Computed values

Compound; Symmetry; System; Theory; Remark; Classical barrier to hole trapping by the defect in charge state -1, from configuration-coordinate curves [eV]; Marcus barrier for hole capture in charge state -1 [eV]
monoclinic HfO₂; #14; O-site C paired with Hf-site Sn, O sublattice position coordinated by 3 Hf atoms, mean separation 2.08 Å, total spin magnetization 2 μB (charge state 0), 1 μB (charge state -1), metastable state of the -1 defect; HISS; "one charge is never the lowest (negative U); the spin is unsure; the host also self-traps holes; such barriers missed their lab check, and real ones can be far lower"; 2.00; 1.63